transition-state theory on r2SCAN+rVV10 run on bare W(110), trimethylaluminium adsorbed on a full inhibitor layer of butanethiol (bound by BuSH → C4H9S* + ½ H2; 6.1 per nm²), less one molecule per cell,, 1.48 nm² cell, gas at 10 Pa (remark: not checked against measurements; the reference layer relaxed to a lower form; with estimated vibrations) finished: log10(θ) at adsorption-desorption equilibrium for the intact molecule, 250 °C, reactions ignored = -8.4
transition-state theory on optB88-vdW//r2SCAN+rVV10 run on clean TiN(100), tricarbonyl(trimethylenemethane)ruthenium adsorbed on a full inhibitor layer of butylsilane (bound by SiH3(nBu) → SiC4H11* + ½ H2; 5.6 per nm²), less one molecule per cell,, A = 1.78 nm² per cell (remark: not checked against measurements; with estimated vibrations) finished: decadic logarithm of the molecular desorption rate constant in s⁻¹ at 150 °C = 10.4, decadic logarithm of the molecular desorption rate constant in s⁻¹ at 250 °C = 11.7, decadic logarithm of the molecular desorption rate constant in s⁻¹ at 350 °C = 12.7
transition-state theory on r2SCAN+rVV10 run on Cu (111), bare, reaction Ta(NMe2)5 → C10H29N5Ta* + H* (by C-H scission; Ta(NMe2)5 = pentakis(dimethylamido)tantalum) at a full inhibitor layer of aniline (bound by aniline → C6H6N* + ½ H2; 5.4 per nm²), less one molecule per cell,, A = 1.48 nm², P = 10 Pa (remark: not checked against measurements; from a constrained structure, not a true saddle; the final products' energy is unknown; with estimated vibrations) finished: log10 of the site-normalized net reaction rate in s⁻¹ at 150 °C, with competing channels neglected = -36.3, log10 of the site-normalized net reaction rate in s⁻¹ at 250 °C, with competing channels neglected = -29.7, log10 of the site-normalized net reaction rate in s⁻¹ at 350 °C, with competing channels neglected = -25.2
transition-state theory on optB88-vdW//r2SCAN+rVV10 run on a-HfO2 slab with 6.7 surface OH per nm², ZrCl4 adsorbed on a full inhibitor layer of butanethiol (bound by BuSH + OH* → C4H9S* + H2O; 3.3 per nm²), A = 1.19 nm², P = 10 Pa (remark: not checked against measurements; one patch of a glass that a learned potential made; with estimated vibrations) finished: log10(θ) at adsorption-desorption equilibrium for the intact molecule, 250 °C, reactions ignored = -0.2
optB88-vdW//r2SCAN+rVV10 run on a-SiO2 slab with 4.1 surface OH per nm², reaction O-[C3H9Si]* + Y(MeCp)3 → O-Y(MeCp)2* + [C3H9Si]MeCp (Y(MeCp)3 = tris(methylcyclopentadienyl)yttrium) at a full inhibitor layer of (dimethylamino)trimethylsilane (bound by SiMe3(NMe2) + H* → SiC3H9* + C2H7N; 2.8 per nm²), A = 1.45 nm² per cell (remark: not checked against measurements; a spectator ligand has slipped on or left its metal; one patch of a glass that a learned potential made; the slab has a lower form) finished: energy change of reaction from isolated reactants to adsorbed products = 1.97 eV
r2SCAN+rVV10 run on Ru (0001), bare, reaction Hf(NMe2)4 → Hf(NMe2)3* + NMe2* (Hf(NMe2)4 = tetrakis(dimethylamido)hafnium) at a full inhibitor layer of butylsilane (bound by SiH3(nBu) → SiC4H10* + H2; 6.3 per nm²), A = 1.57 nm² per cell (remark: not checked against measurements; a surface atom is drawn up, over an unknown barrier; from a constrained structure, not a true saddle; its electronic state is in doubt; the inhibitors move aside, over an unknown barrier; the reference layer relaxed to a lower form) finished: transition-state energy relative to the separated reactants = 6.34 eV, activation barrier relative to the adsorbed state = 7.01 eV, shift of the transition-state energy by the inhibitor, inhibited less uninhibited surface, each at its best site = 9.53 eV